Simulation summary

PET-MAD-S 1.6 (machine-learned potential) run on TaSc8SbS4 [Amm2, no. 38] (remark: doubtful: the cell and its end members may not have kept one structure) finished: enthalpy of mixing ΔH_mix from the Cmcm end members Sc4SbS2 and Sc4TaS2 = -29.59 meV/atom